Measurements on bulk CuWO4 (P-1) find a band gap of 2.3 eV.
Q: What does HSE06 give for the (100) surface of triclinic CuWO4 [P-1] (4.6 Å film) (remark: not the ground state)?
A: The theoretical bandgap is 2.23 eV.

Q: What does HISS give for Ta3W2N5 [Amm2]?
A: The density of states within about 0.4 eV of the Fermi energy is 0.283 states/eV per atom.

Q: What does PBEsol give for O substituting for N in HfZrN [P3m1] (1 in 9)?
A: The substitutional energy is -1.48 eV.

Q: What does r2SCAN give for a (11-20)-oriented surface of Ru2Ir2CuAl3 [R-3m] (10.5 Å thick film)?
A: The average nearest-neighbor distance is 2.540 Å, the distance between the top and bottom atomic planes of the slab is 8.506 Å and the minimum distance between any two atoms is 2.517 Å.

Task: estimate the r2SCAN+D3(BJ) result for Hf3TaS2Te3Se3 [Pm].
Answer: density of states within about 0.4 eV of the Fermi energy 0.337 states/eV per atom, VRH shear modulus G 21.65 GPa, Hill-averaged Young's modulus 52.78 GPa, energy of mixing ΔE_mix (reference states: Hf3TaS2Se6 and Hf3TaS2Te6, both in space group P2/m) 9.987 meV per atom and Poisson's ratio (Hill) 0.219

Q: What does PBEsol give for the (110) surface of Ta4WMo5 [P4/mmm] (6.8 Å film)?
A: The γ_surf is 3.20 J/m².

Task: estimate the r2SCAN+D3(BJ) result for HfZrIBr3Cl2 [P1].
Answer: average distance from Br to its 2 nearest neighbors 2.687 Å

Task: estimate the PBEsol result for Li3MgW2Pd18 [I4mm].
Answer: density of states within about 0.4 eV of the Fermi energy 0.797 states/eV per atom and energy of mixing ΔE_mix (reference states: Mg2WPd9 and Li2WPd9, both in space group P4/mmm) 2.682 meV per atom

As measured, ZrFe4Al8 (I4/mmm) has a = 8.631, c = 5.015 Å.
Q: What does PBEsol give for ZrFe4Al8 [I4/mmm]?
A: The cell length a is 8.510 Å and the unit-cell parameter c is 4.932 Å.

Task: estimate the HSE06+D3 result for a sheet of LiO2Cl [P42/ncm] (3 monolayers).
Answer: EA 1.19 eV

Task: estimate the HSE06 result for Sn substituting for Al in V2Ir3Al [P4/mmm] (1 in 4).
Answer: density of states within about 0.4 eV of the Fermi energy 0.569 states/eV per atom

Q: What does PBEsol give for CsRbAg6Te4 [C2/m]?
A: The formation energy per atom is -0.28 eV/atom.

Task: estimate the PBEsol result for the (100) surface of CrAs2 [C2/m] (7.6 Å film).
Answer: γ_surf 1.15 J/m²

Task: estimate the PBEsol result for CdSn3Se4 [R-3m].
Answer: cell length a 4.171 Å, unit-cell parameter c 40.37 Å, density ρ 6.424 g/cm3, average nearest-neighbor distance 2.919 Å and minimum distance between any two atoms 2.846 Å

Task: estimate the HSE06 result for Pt2AuCu [R-3m].
Answer: density of states within about 0.2 eV of the Fermi energy 0.333 states/eV per atom and average Fermi velocity 9.940 10⁵ m/s

Task: estimate the r2SCAN result for W on the Mn site in MnGa4 [R-3m] (1/6 substitution).
Answer: density of states within about 0.4 eV of the Fermi energy 0.230 states/eV per atom, degree of spin polarisation around E_F 5.82 %, M_tot per cell 1.165 Bohr magnetons and maximum site-projected spin moment 1.977 Bohr magnetons

Q: What does HSE06 give for a (11-20)-oriented surface of Sc4PdZnGa2 [R-3m] (11.7 Å thick film)?
A: The density of states within about 0.2 eV of the Fermi energy is 0.450 states/eV per atom.

Task: estimate the PBEsol+DMFT result for the neutral F interstitial in Lu6RuO12 [R-3] (38 atoms per supercell).
Answer: long-time d-shell moment in the paramagnet (maximum over sites) 2.313 Bohr magnetons and largest instantaneous d-shell magnetic moment 2.648 Bohr magnetons

Q: What does BEEF-vdW give for Cr2ZrS4 [C2/m] (remark: doubtful: it includes the strain energy of another functional's geometry)?
A: The formation energy per atom is -0.99 eV/atom.

Q: What does SevenNet-0 (machine-learned potential) give for TiCoGeSi [Pmn21]?
A: The average volume per atom is 13.4 Å³ per atom.

Task: estimate the HSE06 result for a (11-20)-oriented surface of Ru6Pt [R-3m] (6.7 Å thick film).
Answer: density of states within about 0.2 eV of the Fermi energy 0.785 states/eV per atom

Q: What does PBEsol+U give for a (010)-oriented surface of BeCuGaSe3 [Cm] (7.7 Å thick film)?
A: The E_vac − E_VBM is 5.55 eV.

Q: What does HSE12 give for the (100) surface of Ta9Nb2 [C2/m] (7.7 Å film)?
A: The work function Φ is 3.87 eV.

Task: estimate the PET-OMAD-S+D3(BJ) (machine-learned potential) result for CsPb2Cl5 [Immm].
Answer: VRH shear modulus G 10.91 GPa, Hill-averaged Young's modulus 28.80 GPa, Poisson's ratio (Hill) 0.320, longitudinal sound velocity v_l (polycrystalline) 2.809 km/s, polycrystalline transverse sound velocity 1.446 km/s and Debye temperature from elastic constants 157.2 K

Task: estimate the LDA result for a neutral Ba-on-Mn antisite defect in Ba2MnZn2As2O2 [I4/mmm] (36 atoms per supercell).
Answer: density of states within about 0.4 eV of the Fermi energy 0.226 states/eV per atom, degree of spin polarisation around E_F -46.53 %, M_tot per cell 12.71 Bohr magnetons and maximum site-projected spin moment 3.754 Bohr magnetons

Q: What does PBEsol give for CaZnGe [P-6m2]?
A: The density of states within about 0.4 eV of the Fermi energy is 0.299 states/eV per atom.

Q: What does PBEsol give for a (010)-oriented surface of BaCaC2O6 [P21/m] (10.4 Å thick film)?
A: The EA is 1.92 eV.

Q: What does EAM (force field) give for NiAgCu2 [R3m]?
A: The lowest zone-center optical phonon frequency (negative if imaginary) is 53.56 1/cm.

Q: What does mBEEF give for the (110) surface of HfPdNi [I4mm] (9.3 Å film)?
A: The work function Φ is 4.23 eV.

Task: estimate the SCAN+rVV10 result for a neutral Se-on-Te antisite defect (next to 4 Zn) in BeZn3SeTe3 [Cm] (vs. pure elements, 32 atoms/cell) (remark: doubtful: it includes the strain energy of another functional's geometry).
Answer: E_form -0.59 eV

Q: What does PBEsol give for vanadium on the Mo site (site 4 of 4) in W5Mo7 [P2/m] (1/14 substitution)?
A: The density of states within about 0.4 eV of the Fermi energy is 0.544 states/eV per atom.

Q: What does HISS give for clinopyroxene NaScGe2O6?
A: The theoretical bandgap is 6.72 eV.